Calculated properties

Within transition-state theory on rev-vdW-DF2//r2SCAN+rVV10, the reaction C2H3O2* + H* → AcOH at a full inhibitor layer of acetic acid (bound by AcOH + OH* → C2H3O2* + H2O; 5.4 per nm²) on amorphous Al2O3 with 7.2 OH per nm² (1.11 nm² cell) (remark: r2SCAN+rVV10 missed its lab check on layers' densities and losses; an unconfirmed saddle; one patch of a glass that a learned potential made; the slab has a lower form; with estimated vibrations) is found to have a Arrhenius activation energy of the forward reaction (250 °C) of 1.67 eV, a log10 of the rate constant of the forward reaction in s⁻¹ (250 °C) of -2.6 and a log10 of the reverse rate constant in s⁻¹ (250 °C) of 9.5. The reaction C4H7O2* + H* → nPrCOOH at a full inhibitor layer of butanoic acid (bound by nPrCOOH + OH* → C4H7O2* + H2O; 5.0 per nm²) on amorphous HfO2 with 6.7 OH per nm² (1.19 nm² cell) was studied in transition-state theory on ωB97M-V//r2SCAN+rVV10 (remark: r2SCAN+rVV10 missed its lab check on layers' densities and losses; one patch of a glass that a learned potential made), where its Arrhenius activation energy of the forward reaction (250 °C) equals 1.50 eV, its log10 of the rate constant of the forward reaction in s⁻¹ (250 °C) equals -1.0, its log10 of the reverse rate constant in s⁻¹ (250 °C) equals 12.7, its Arrhenius activation energy of desorption of the gaseous product (250 °C) equals 1.21 eV and its log10 of the rate constant of desorption of the gaseous product in s⁻¹ (250 °C) equals 6.8.